chlorine-passivated silicon (110) surface, reaction SiH4(g) + Cl* → H* + SiH3Cl(g) (exchange with a surface group; the two bonds swap partners) at a surface Si atom, 1.25 nm² cell | ωB97M-V//r2SCAN+rVV10 with a CCSD(T) cluster correction (remark: not checked against measurements; includes the strain of a crowded layer) | forward reaction barrier from the adsorbed state: 2.44 eV | transition-state energy relative to the separated reactants: 2.25 eV | reverse barrier height with respect to the products in their adsorbed state: 2.98 eV | effective energy barrier including the desorption step (largest climb from any state to any later state): 2.44 eV
H-covered Si(001)-2×1, reaction GeCl2(g) + H* → GeHCl2* (insertion in a surface bond) at a surface Ge atom next to Ge, 2.36 nm² cell | HSE06-D3(BJ)//r2SCAN+rVV10 (remark: not checked against measurements) | barrier height ΔE‡ referenced to the adsorbed reactant state: 1.17 eV | transition-state energy relative to the separated reactants: 0.40 eV | reverse activation barrier E_a,r: 1.69 eV | overall energy barrier (largest rise from any state to a subsequent one): 1.17 eV
OH-terminated a-SiO₂, 4.1 OH/nm², etch step (*O)Si(OH)3 + H2O(g) → *OH + Si(OH)4(g) (H2O breaking the last Si-O back bond; once the site has reacted with 1 H2O), at a site where one Si atom starts bonded to O at 1.61, O at 1.62, O at 1.63, O at 1.64 Å, 1.45 nm² cell | HSE06-D3(BJ)//r2SCAN+rVV10 (remark: r2SCAN+rVV10 missed its lab check on barriers; a higher saddle may lie on the way; one patch of a glass that a learned potential made; one site of one small amorphous model; the surface is metastable, as it has a lower form) | intrinsic barrier from the adsorbed state: 1.71 eV | transition-state energy relative to the separated reactants: 0.97 eV | energy barrier of the back reaction from the adsorbed products: 1.35 eV | overall activation barrier including product desorption (maximum energy increase from any state to a subsequent one): 1.71 eV
amorphous Ta₂O₅ film surface with an areal OH density of 4.7/nm², reaction Ru(tmm)(CO)3 → Ru(tmm)(CO)2* + CO (Ru(tmm)(CO)3 = tricarbonyl(trimethylenemethane)ruthenium), 1.27 nm² cell | optB88-vdW//r2SCAN+rVV10 (remark: r2SCAN+rVV10 missed its lab check on barriers; one patch of a glass that a learned potential made; the slab has a lower form) | transition-state energy relative to the adsorbed state: 1.61 eV | transition-state energy relative to the separated reactants: 0.54 eV
Cu native-oxide surrogate, Cu₂O(100) with 5.6 bridging OH per square nanometer, reaction O-H* + WCl5 → O-WCl4* + HCl, 1.43 nm² cell | HSE06-D3(BJ)//r2SCAN+rVV10 (remark: r2SCAN+rVV10 missed its lab check on barriers; a lower, reacted state exists; an electron probably moves on adsorption; includes a rearrangement of the surface; its electronic state is in doubt) | transition-state energy relative to the adsorbed state: 0.58 eV
a-Si₃N₄ with 4.3 NH₂/nm² and 4.3 NH/nm², reaction N-H* + IiPr → N* and (IiPr·H)* (IiPr = 1,3-diisopropylimidazol-2-ylidene), 2.33 nm² cell | r2SCAN+rVV10 (remark: this method missed its lab check on barriers; its edge-sharing tetrahedra may be unusually reactive; one patch of a glass that a learned potential made; the slab has a lower form) | transition-state energy relative to the adsorbed state: 0.46 eV | transition-state energy relative to the separated reactants: -0.63 eV
bare TiN(100) surface, reaction [C5H4N]* + Mo(PhEt)2 → [C5H4N]Mo(PhEt)* + PhEt (Mo(PhEt)2 = bis(ethylbenzene)molybdenum) at a full inhibitor layer of pyridine (bound by pyridine → C5H4N* + ½ H2; 4.5 per nm²), less one molecule per cell,, 1.78 nm² cell | r2SCAN+rVV10 (remark: not checked against measurements; from a constrained structure, not a true saddle) | transition-state energy relative to the adsorbed state: 2.61 eV
amorphous HfO₂ film surface with an areal OH density of 6.7/nm², reaction C6H11O* + H2O → C6H12O + OH* at a full inhibitor layer of 3-hexyne (bound by hexyne + H* → C6H11*; 2.5 per nm²), 1.19 nm² cell | r2SCAN+rVV10 (remark: this method missed its lab check on layers' densities and losses; one patch of a glass that a learned potential made) | transition-state energy relative to the adsorbed state: 0.88 eV | transition-state energy relative to the separated reactants: -0.15 eV | adsorbed-product state energy with respect to the isolated reactants: -0.21 eV | reaction energy including product desorption, relative to the separated reactants: 0.47 eV | energy of desorption of the volatile product: 0.68 eV